Computed values

Task: estimate the PBEsol result for NiSi (nickel monosilicide) in Pmmn, no. 59 (+1.5% biaxial strain in the (001) plane, other dimensions held).
Answer: density of states within about 0.2 eV of the Fermi level 0.301 states/eV per atom and mean Fermi velocity 5.644 10⁵ m/s

Q: What does PBEsol give for TaRuN2 in P-6m2, no. 187?
A: The density of states within about 0.2 eV of the Fermi level is 0.890 states/eV per atom and the mean Fermi velocity is 2.600 10⁵ m/s.

Q: What does r2SCAN give for Ta2PbSiGe4 in P-42m, no. 111 (+2% biaxial strain in the (001) plane, other dimensions held)?
A: The density of states within about 0.2 eV of the Fermi level is 0.636 states/eV per atom.

Task: estimate the rev-vdW-DF2 result for CaSn2ZnS4 in P4mm, no. 99.
Answer: density of states within about 0.2 eV of the Fermi level 0.173 states/eV per atom